Calculated properties

According to HSE06 on r2SCAN geometries, an O atom (bonded to 1 In and 3 Zn; 3.43 Å from the defect) at an O vacancy (charge +2; the missing O was bonded to 3 In and 1 Zn; nearest metals In at 2.2 Å, Zn at 2.3 Å, In at 2.4 Å, In at 2.6 Å and Ga at 3.1 Å) in amorphous InGaZnO4 (remark: such values missed their lab check; a learned potential made the glass) has a quadrupole coupling C_Q of ¹⁷O of -1.56 MHz.